Simulation summary

Ga₄SSe₃ (space group P6₃mc) / HSE06+D3(BJ) / calculated minimum direct band gap: 1.960 eV / orientationally averaged effective hole mass (harmonic average): 0.321 m₀ / G_VRH: 23.95 GPa / isotropic Young's modulus in the Voigt–Reuss–Hill (VRH) scheme: 59.46 GPa / C11: 111.5 GPa / C12: 29.61 GPa